Task: estimate the r²SCAN+rVV10 result for a substrate-free HfO₂ film with a thickness of 6 cation layers, cut parallel to the (001) plane of the polar Pca21 crystal (ε_biaxial = -3%, bare slab, polar axis ∥ [001], +/− faces defined by as-cut P) (remark: not checked against measurements; the film left that phase as it relaxed, and what it became depends on the search).
Answer: vertical distance from cation layer 1 to cation layer 2, counted from the surface with positive bound charge 2.671 Å, vertical distance from cation layer 2 to cation layer 3, counted from the surface with positive bound charge 2.637 Å, vertical distance from cation layer 3 to cation layer 4, counted from the surface with positive bound charge 2.632 Å, vertical distance from cation layer 4 to cation layer 5, counted from the surface with positive bound charge 2.651 Å and vertical distance from cation layer 5 to cation layer 6, counted from the surface with positive bound charge 2.680 Å

Task: estimate the r²SCAN+rVV10 result for a free-standing (110) film of 8 cation layers cut from polar orthorhombic (Pca21) ZrO2 (polar axis c, bare) (remark: not checked against measurements).
Answer: cation-plane spacing d(1–2), numbered from the outermost plane, mean of top and bottom 1.325 Å, cation-plane spacing d(2–3), numbered from the outermost plane, mean of top and bottom 2.216 Å, cation-plane spacing d(3–4), numbered from the outermost plane, mean of top and bottom 1.510 Å and cation-plane spacing d(4–5), numbered from the outermost plane, mean of top and bottom 2.123 Å